Simulation summary

## amorphous Al2O3 with 7.2 OH per 100 Å² of surface, reaction O-H* + MoCp2H2 → O-MoH2(C5H5)* + CpH (MoCp2H2 = bis(cyclopentadienyl)dihydridomolybdenum) at a full inhibitor layer of bis(dimethylamino)dimethylsilane (bound by SiMe2(NMe2)2 + H* → SiC4H12N* + C2H7N; 1.8 per nm²), 1.11 nm² cell
r2SCAN+rVV10 results
remark: not checked against measurements; one patch of a glass that a learned potential made; the slab has a lower form
transition-state energy (relative to the separated reactants): 1.98 eV
activation barrier (from the adsorbed state): 2.57 eV
shift of the transition-state energy by the inhibitor (inhibited less uninhibited surface, each at its best site): 1.37 eV
reaction energy (from the separated reactants to the adsorbed products): 1.16 eV
reaction energy (from the separated reactants to the separated products): 1.41 eV

## MoOI2* on Mo(110)
rev-vdW-DF2 results
remark: some starts fell apart, so it may be short-lived
shortest bond from adsorbate Mo to surface Mo: 2.37 Å
shortest bond from adsorbate I to surface Mo: 2.82 Å
shortest bond from adsorbate O to surface Mo: 2.08 Å
longest Mo-I bond length within the adsorbate: 3.27 Å
Mo-O bond length within the adsorbate: 2.22 Å

## quartz (silica) (P3_221), B_{Si} defect, charge +1, spin 1, about C2 symmetry, nucleus: O with 1 B at 1.47 Å and 1 Si at 1.69 Å, with the most spin, mean of 2 alike
r2SCAN on HSE06 geometries results
remark: a lower, rearranged state exists; HSE06, which gave the structure, may spread the hole too far; in a test radical the isotropic part was over 25% off the all-electron value
isotropic ¹⁷O hyperfine coupling a: -30.9 MHz
axial ¹⁷O hyperfine coupling b (A∥ = a + 2b): -39.1 MHz

## InGaZnO4 (P2/m), Sn on In's site next to a vacancy of Zn, Ga and Zn ordered in rows, charge 0, spin 1/2, on the In site with 6 O at a mean 2.19 Å, about C1 symmetry
DFT-HSE06 results
remark: this charge is never the stable one
net spin on all the Ga atoms: -0.01 electrons
net spin on all the In atoms: 0.00 electrons
net spin on all the O atoms: 1.01 electrons
net spin on all the Sn atoms: 0.00 electrons
net spin on all the Zn atoms: 0.01 electrons